Ba2Au4ZnSi3 in P-4m2 by DFT-r2SCAN (remark: metallic, and in good metals electrons carry most of the heat) → K/G 2.32, longitudinal speed of sound 3.69 km s⁻¹, transverse sound velocity 1.93 km s⁻¹, average sound velocity 2.16 km s⁻¹, Debye temp. 231 K, theoretical minimum κ_L 0.54 W/mK
Ti4Ru7Sb6 in Im-3m by DFT-r2SCAN → unscreened Drude ħω_p 1.68 eV, lowest-energy plasmon 20.05 eV, opaque-surface solar absorptance α_sol 45 %, fraction of daylight transmitted by a 10-nm-thick film 15 %, average interband contribution to Im(ε) in the 800–2500 nm range 32
Mn5As in Cmmm by DFT-r2SCAN → interband part of Im ε(ω) at a photon energy of 0.5 eV 55, interband part of Im ε(ω) at a photon energy of 0.75 eV 34, interband part of Im ε(ω) at a photon energy of 1 eV 26, interband part of Im ε(ω) at a photon energy of 1.25 eV 25, interband part of Im ε(ω) at a photon energy of 1.5 eV 22, interband part of Im ε(ω) at a photon energy of 2 eV 18
Ra2PbThO6 in R-3 by DFT-r2SCAN → hole eff. mass (ab plane) 1.1 m_0, c-axis hole mass m_h,c 0.94 m_0
chalcopyrite CdGeP2 in I-42d by DFT-r2SCAN → DOS effective mass m_d* of the conduction band 0.11 m_0, effective density of states for electrons at T = 300 K 8.9e+17 cm^-3, ΔE to next CB 0.34 eV, m_h 0.34 m_0, valence-band density-of-states effective mass 0.35 m_0, VB effective density of states at 300 K 5.3e+18 cm^-3
CaLa2S2F4 in I4/mmm by DFT-r2SCAN → E(VB) − E(VB−1) 0.00 eV
Zr4Ir2N in Fd-3m by DFT-r2SCAN → ε_1 at 633 nm 5.2, imaginary part of the dielectric function at 633 nm 18
VMoPt6 in C2/m by DFT-r2SCAN → minimum Mo–Pt interatomic distance 2.73 Å, first-neighbor distance r(Pt–Pt) 2.74 Å, minimum V–Pt interatomic distance 2.75 Å
SrThF6 in Fm-3m by DFT-HSE06 → calculated smallest direct gap 8.76 eV, calculated band-gap energy (incl. SOC) 8.38 eV, calculated smallest direct gap including spin–orbit coupling (SOC) 8.43 eV
Mg5Zr3 in Cmmm by DFT-r2SCAN → first-neighbor distance r(Zr–Zr) 3.05 Å, minimum Mg–Zr interatomic distance 3.12 Å, first-neighbor distance r(Mg–Mg) 3.14 Å
Cs2Tl2Te2Se in C2/m by r²SCAN+rVV10 → reflection dip wavelength λ_dip 480 nm, dip reflectance 18 %
TaCoB in Pmmn by DFT-r2SCAN → bulk modulus K 284 GPa